Computed values

Calculations on Hf substituting for Ca in CaAgCu4 (F-43m) (1 in 4) with r2SCAN meta-GGA yield a lattice constant a of 7.055 angstrom, a mean dopant-site bond length (CN = 16) of 2.903 angstrom and a relative variation of the volume per atom of -2.262 %.
With r2SCAN meta-GGA, we obtain for Sb on the S site in Na2Al2SSe3 (C2) (sublattice concentration 1/6) a lattice constant a of 11.49 angstrom, a b-axis length of 6.592 angstrom, a cell length c of 6.534 angstrom, a mean dopant-site bond length (CN = 2) of 2.626 angstrom and a relative variation of the volume per atom of 1.558 %.
With r2SCAN meta-GGA, we obtain for Au3Ag (Cmmm) a lattice constant a of 5.849 angstrom, a b-axis length of 8.268 angstrom and a cell length c of 2.887 angstrom.
Calculations on Ti substituting for Sc (8-fold site) in Sc5Ge3 (P63/mcm) (1 in 20) with r2SCAN meta-GGA yield a lattice constant a of 7.920 angstrom, a cell length c of 5.856 angstrom, a mean dopant-site bond length (CN = 8) of 2.817 angstrom and a relative variation of the volume per atom of -1.180 %.